Computed values

Formula; Case; Method; Remark; Result
amorphous HfO2 with 6.7 OH groups/nm²; Cl atom (bonded to Si, and to Hf of the surface) of intact adsorbed Si2Cl6, 0.84 nm⁻² coverage; r2SCAN on r2SCAN+rVV10 geometries; "one small patch, and a learned potential made the glass; at best metastable, as a reacted form is lower"; "Bader charge on Cl in the ground state -0.72 e; Bader atomic charge q(Cl) in the core-hole final state, hole charge counted -0.01 e; Bader electrons gained by the adsorbate upon core-hole creation (overestimates the charge transfer) 0.16"
La2O3(0001) (hexagonal, hydroxylated, 10.0 OH/nm²); Cl atom (bonded to 3 La of the surface) of reacted Cl2 (split into 2 × Cl (on La)), 0.83 nm⁻² coverage; r2SCAN on r2SCAN+rVV10 geometries; "one of several forms of this termination; the surface is metastable, as it has a lower form; other products may be lower; a little less sure, as it converged slowly"; "Bader atomic charge q(Cl) in the core-hole final state, hole charge counted 0.00 e; Bader electrons gained by the adsorbate upon core-hole creation (overestimates the charge transfer) 0.19"